Calculated properties

## BaMn2Fe4O11 [Cc]
r2SCAN+U results
density: 5.47 g/cm³
energy above competing phases: -15 meV/atom

## NiSO4 (nickel sulfate) [Cmcm]
r2SCAN+U results
density: 4.00 g/cm³
energy above competing phases: -102 meV/atom
experiment: density = 4.01 g/cm³ (orthorhombic, 298 K)

## Ca2Pt7HgP3 [I-4m2]
r2SCAN results
density: 12.92 g/cm³
energy above competing phases: 14 meV/atom
cohesive energy: 5.04 eV/atom
states at Fermi level: 0.33 per eV per atom

## half-Heusler ZrCoSb [F-43m]
r2SCAN results
density: 8.09 g/cm³
energy above competing phases: -222 meV/atom
cohesive energy: 5.09 eV/atom